orthorhombic AsNbO₄ (space group Pna2₁, No. 33) by PBE (remark: doubtful) → directional harmonic mean hole mass ⟨1/m_h*⟩⁻¹ 2.656 m₀